Computed values

crystal	functional	optical birefringence	optical refractive index
αII-VO(PO4)	r²SCAN, of the electrons alone, at long wavelengths	0.282	2.062